First-principles data

With MACE-MPA-0 (machine-learned potential), we obtain for Ni₆TlAlN₂ (P4/mmm) (biaxially strained by +2.25% in the (001) plane) a strain energy E_s of 8.383 meV per atom and a half-trace of the in-plane stress tensor (compression negative) of 5.104 GPa.
With PBEsol, we obtain for InGaAl2O6 (R3) (+3% uniaxial strain along [11-20], other dimensions held) a strain energy E_s of 9.769 meV per atom and a σ (uniaxial, tension positive) of 10.94 GPa.
Calculations on Sn₃Ge₃N₈ (P-6) (biaxially strained by +3% in the (0001) plane) with PBE yield a strain energy E_s of 19.78 meV per atom and a half-trace of the in-plane stress tensor (compression negative) of 7.340 GPa.
With MACE-MPA-0 (machine-learned potential), we obtain for LaScB₂O₆ (R-3) ([11-20] axis strained uniaxially by +0.75%) a strain energy E_s of 0.303 meV per atom and a σ (uniaxial, tension positive) of 1.092 GPa.
With PBEsol, we obtain for Ru₃RhCo₂Al₆ (Cm) (biaxially strained by -1.2% in the (001) plane) a strain energy E_s of 5.287 meV per atom and a half-trace of the in-plane stress tensor (compression negative) of -5.474 GPa.
With rev-vdW-DF2, we obtain for WMoS2Se2 (P-6m2) (+1% uniaxial strain along [1-100], other dimensions held) a strain energy E_s of 1.110 meV per atom and a σ (uniaxial, tension positive) of 2.025 GPa.
With bond-order (force field), we obtain for CdZnTe₂ (P3m1) (+1.6% [1-100] uniaxial strain, lateral dimensions fixed) a strain energy E_s of 1.822 meV per atom and a σ (uniaxial, tension positive) of 1.138 GPa.
With PBEsol, we obtain for NbTi₃O₈ (C2/m) (biaxially strained by -1.2% in the (001) plane) a strain energy E_s of 2.825 meV per atom and a half-trace of the in-plane stress tensor (compression negative) of -3.495 GPa.
With MACE-MPA-0 (machine-learned potential), we obtain for InGaAl₃N₅ (R3m) (biaxially strained by -2% in the (0001) plane) a strain energy E_s of 11.77 meV per atom and a half-trace of the in-plane stress tensor (compression negative) of -8.208 GPa.
Calculations on scandium(III) oxide (Sc₂O₃) (C2/m) ([001] axis strained uniaxially by -1.2%) with rigid-ion Morse (force field) yield a strain energy E_s of 1.394 meV per atom and a σ (uniaxial, tension positive) of -3.043 GPa.
Calculations on PbSnTe2 (P4/mmm) (+2.4% uniaxial strain along [001]) with r2SCAN yield a strain energy E_s of 6.320 meV per atom and a σ (uniaxial, tension positive) of 2.418 GPa.
Calculations on ScGaO₃ (C2/m) ([100] axis strained uniaxially by -2%) with PET-OMat-S+D3(BJ) (machine-learned potential) yield a strain energy E_s of 2.206 meV per atom and a σ (uniaxial, tension positive) of -2.977 GPa.
With MACE-MPA-0 (machine-learned potential), we obtain for L12 ZrIr₃ (Pm-3m) (ε_biax = +1% in the (001) plane, all other strains zero) a strain energy E_s of 5.960 meV per atom and a half-trace of the in-plane stress tensor (compression negative) of 5.862 GPa.
Calculations on Sr₂HfZrO₆ (I4/m) (biaxially strained by -3% in the (110) plane) with r2SCAN yield a strain energy E_s of 33.54 meV per atom and a half-trace of the in-plane stress tensor (compression negative) of -13.31 GPa.
Calculations on W₆C₅ (C2/m) ([100] axis strained uniaxially by +1.5%) with SevenNet-0 (machine-learned potential) yield a strain energy E_s of 0.602 meV per atom and a σ (uniaxial, tension positive) of 1.175 GPa.
Calculations on Na₃TaNb₂O₉ (P-3m1) (biaxially strained by +1% in the (0001) plane) with SevenNet-l3i5 (machine-learned potential) yield a strain energy E_s of 2.126 meV per atom and a half-trace of the in-plane stress tensor (compression negative) of 2.656 GPa.